reaction Ru(cymene)(chd)* → Ru(chd)* + cymene* on Ru(10-15), chd: 1,3-cyclohexadiene, cymene: p-cymene / optB88-vdW//rev-vdW-DF2 (remark: the same calculation in rev-vdW-DF2 missed its lab check; an adsorbate's ring lies on the surface, and has nearly left its metal; the barrier may be too low, as DFT didn't follow the whole path) / activation barrier from the adsorbed reactant: 0.67 eV
reaction Rh(acac)3* → Rh(CH3C(O)CHC(CH2)O)(acac)2* + H* on Rh(111) predosed with 11.4 Al per nm², 1.57 nm² cell, acac: acetylacetonate / RPBE//rev-vdW-DF2 (remark: the surface itself rearranges; the layer has a lower arrangement that the search missed; the search may have missed a lower arrangement of the layer) / activation barrier from the adsorbed reactant: 0.93 eV
(CH3)2NNH2* dissociation into N(CH3)2* and NH2* on Ir(111) with 2.9 preadsorbed PF3 per nm², slab area 1.03 × 10⁻¹⁴ cm² per cell / r2SCAN+rVV10//rev-vdW-DF2 (remark: the same calculation in rev-vdW-DF2 missed its lab check on clean surfaces' barriers) / activation barrier from the adsorbed reactant: 0.34 eV / energy of the transition state less that on the clean surface, both relative to the gas: -0.02 eV
(CH3)3CN* release from Mo((CH3)3CN)2(N(CH3)2)2* to form Mo((CH3)3CN)(N(CH3)2)2* on Mo(321) bearing a coadsorbed H layer of 7.8 atoms per nm², slab area 1.67 × 10⁻¹⁴ cm² per cell / rev-vdW-DF2 (remark: this method missed its lab check on clean surfaces' barriers) / activation barrier from the adsorbed reactant: 0.20 eV / energy of the transition state relative to the gas-phase reactant: -3.92 eV